{"compound": "amorphous HfO2 on monolayer WSe2", "system": "Se vacancy with added 2 H (charge +2; 1.3 Å into the monolayer WSe2 from the interface; nearest its centre are H at 1.5 Å, W at 2.2 Å and H at 2.3 Å) in a stack", "method": "PBEsol on HSE06+D3(BJ) geometries", "remark": "atoms' shifts narrowly missed their lab check; one small model of the interface", "initial-state W 4f binding-energy shift caused by the defect (one atom 2.2 Å from the defect's centre) [eV]": 0.63, "initial-state Se 3d binding-energy shift caused by the defect (one atom 2.4 Å from the defect's centre) [eV]": 0.60, "initial-state Se 3d binding-energy shift caused by the defect (one atom 2.6 Å from the defect's centre) [eV]": 0.45, "initial-state O 1s binding-energy shift caused by the defect (one atom 2.8 Å from the defect's centre) [eV]": 1.64, "initial-state W 4f binding-energy shift caused by the defect (one atom 3.1 Å from the defect's centre) [eV]": 0.56, "initial-state Hf 4f binding-energy shift caused by the defect (one atom 3.2 Å from the defect's centre) [eV]": 0.62}
{"compound": "orthorhombic Hf0.5Zr0.5O2 between W(001) electrodes with 6.0 more O per nm²", "system": "C on O's site (in the electrode's outer plane that the polarization points towards; nearest its centre are C at 0.0 Å, W at 1.9 Å and W at 1.9 Å) in a stack", "method": "PBEsol on r2SCAN geometries", "remark": "atoms' shifts narrowly missed their lab check; one small model of the interface; the stack has a lower, rebuilt form; atoms move off their sites", "initial-state W 4f binding-energy shift caused by the defect (one atom 3.7 Å from the defect's centre) [eV]": -0.09, "initial-state O 1s binding-energy shift caused by the defect (one atom 3.8 Å from the defect's centre) [eV]": 0.14}